Calculated properties

Co3 Mn1 (112) surface (Immm) by r2SCAN -> E_surf 2.6 J m⁻²
Ga1 O12 Sb1 Ti4 (310) surface (Fdd2) by r2SCAN -> E_surf 0.9 J m⁻²
Fe6 Ga1 In3 Mn1 O18 Ti1 (010) surface (Pc) by r2SCAN+U (remark: may be polar) -> E_surf 0.9 J m⁻²
Cs2 S4 Si1 Zn1 (110) surface (C2) by r2SCAN -> E_surf 0.1 J m⁻²
Al1 Mn2 Pd2 (105) surface (I4/mmm) by r2SCAN -> E_surf 1.6 J m⁻²
Br4 K1 Tl1 (001) surface (Pnma) by r2SCAN+rVV10 -> E_surf 0.1 J m⁻²
C1 Mn2 (011) surface (Pnnm) by PBEsol -> E_surf 2.1 J m⁻²
As1 F5 (213̄0) surface (P6₃/mmc) by r2SCAN+rVV10 -> E_surf 0.1 J m⁻²
Cu3 Ir6 P1 Rh2 S16 (112) surface (I4̄2m) by r2SCAN -> E_surf 0.9 J m⁻²
Ni1 S2 (101) surface (Pnnm) by r2SCAN+rVV10 -> E_surf 0.7 J m⁻²
As1 Li2 S4 Sc3 (011̄8) surface (R3̄m) by r2SCAN -> E_surf 0.6 J m⁻²
Cs2ScInSn3 (Pnma), (102) surface by r2SCAN -> E_surf 0.1 J m⁻²
Fe4 Mo1 Re7 (0001) surface (R3m) by r2SCAN -> E_surf 2.4 J m⁻²
C5 Ta1 Tc4 W1 Zr4 (010) surface (Pmmn) by r2SCAN -> E_surf 2.0 J m⁻²
Ga1 Mn3 Zn2 (112̄0) surface (P3̄m1) by r2SCAN -> E_surf 1.4 J m⁻²
Al1 Mn9 Nb3 Sc2 (130) surface (Imma) by PBEsol -> E_surf 2.9 J m⁻²